HSE06 on r²SCAN geometries run on InGaZnO4 with an amorphous structure, In atom (neighbours O at 2.03, 2.13, 2.17 and 2.22 Å; H at 1.78 Å; nearest metal Zn at 3.02 Å; 1.78 Å from the defect) at an O vacancy holding two H (charge +2; as one H on metal and a hydroxyl; the missing O was bonded to 3 In; nearest metals In at 2.0 Å, In at 2.1 Å, In at 2.3 Å, Zn at 3.1 Å and In at 3.2 Å) (remark: such values missed their lab check, which had only other elements; a learned potential made the glass) finished: ¹¹⁵In quadrupolar coupling constant C_Q = 433 MHz, EFG asymmetry parameter η = 0.83